First-principles data

low-density amorphous InGaZnO4 (5.53 g/cm³), In atom (bonded to 5 O; 2.80 Å from the defect) at interstitial H (charge -1; as a hydroxyl; nearest metals In at 2.5 Å, Ga at 2.6 Å, In at 2.8 Å, In at 2.8 Å and Zn at 2.9 Å) by r2SCAN meta-GGA (remark: not checked against measurements; a learned potential made the glass; it may ionize in a larger cell; metals trap two of the electrons, and in HSE06 such forms are almost never as stable as charge +1; without the cell's charged background, about 0.2 eV higher per unit of positive charge; with the core hole its sign may differ) => In 1s XPS binding energy shift (initial-state approximation) referenced to the mean of all In sites in the defect-free film 0.03 eV, initial-state contribution to the In 1s binding energy shift, referenced to the same atom with no defect present -0.10 eV